{"formula": "tetragonal Al₂Ga₃In₃P₈", "sg": "P4̄", "case": "neutral P_Ga defect (site 2 of 2), 32-atom cell", "xc": "DFT (PBEsol)", "remark": "doubtful", "calculated maximum bandgap in the neighbourhood of the Fermi energy [eV]": 0.424}
{"formula": "CaIn₂Ir₄Sn₄", "case": "thin (001)-oriented layer, about 14 Å thick (on the ordered crystal's own axes), with Si for the outermost Sn", "xc": "DFT (PBEsol)", "average nearest-neighbor distance ⟨d_NN⟩ [Å]": 2.572, "height difference Δz between the highest and lowest atoms [Å]": 12.88, "shortest interatomic distance between a substituted site and the remainder of the film [Å]": 2.365}
{"formula": "triclinic Al₂ClITe₂", "sg": "P1", "xc": "EV93", "CBM effective mass [m0]": 0.40}
{"formula": "Mo2SeS3", "sg": "Pm", "case": "sheet, 1 layer", "xc": "G0W0+BSE", "lowest direct exciton binding energy [eV]": 0.526, "photon energy of the first optically allowed exciton resonance [eV]": 2.033}
{"formula": "tetragonal AlIr₄(100) surface", "sg": "I4/m", "case": "9.0 Å film", "xc": "DFT (PBEsol)", "surface energy γ [J m-2]": 3.4}
{"formula": "CaH2PbO2Br2", "sg": "Cm", "xc": "PBE0", "calculated maximum bandgap in the neighbourhood of the Fermi energy [eV]": 4.926, "calculated HOMO-LUMO energy gap ΔE_HL [eV]": 4.926}
{"formula": "monoclinic As₄CoFe", "sg": "P2/m", "case": "Si_As defect (next to 1 As, 2 Co and 1 Fe), 1 in 16", "xc": "DFT (PBEsol)", "unit cell dimension a [Å]": 5.205, "lattice parameter b [Å]": 2.875, "c-axis lattice parameter [Å]": 5.876, "doped-site bond distance d_avg, averaged over the 4 nearest neighbours [Å]": 2.354, "atomic volume change ΔΩ/Ω_0 [%]": -1.016}
{"formula": "rhombohedral In₂Pd₇Sr₃", "sg": "R3̄m", "case": "Ba_Sr defect (20-fold site), 1 in 12", "xc": "hybrid DFT (HSE06)", "DOS within ~0.4 eV of E_F [states/eV per atom]": 0.355}
{"formula": "monoclinic Br₂Cl₄K₂Mo", "sg": "C2/m", "xc": "DFT (r2SCAN)", "formation energy [eV per atom]": -1.6}
{"formula": "AgInS2", "sg": "Pmn21", "case": "(100) surface, 10.3 Å film", "xc": "hybrid DFT (HSE06)", "remark": "doubtful: it includes the strain energy of another functional's geometry", "surface energy γ [J m-2]": 0.3}
{"formula": "trigonal CN₅Ti₆", "sg": "P3̄m1", "case": "P_N defect (site 3 of 3), 1 in 20", "xc": "GAM", "remark": "doubtful: it includes the strain energy of another functional's geometry", "substitution energy E_sub [eV]": 2.9}
{"formula": "Zr2Sn3S10", "sg": "P-3m1", "xc": "RS-DDH", "calculated maximum bandgap in the neighbourhood of the Fermi energy [eV]": 1.898, "calculated HOMO-LUMO energy gap ΔE_HL [eV]": 1.898}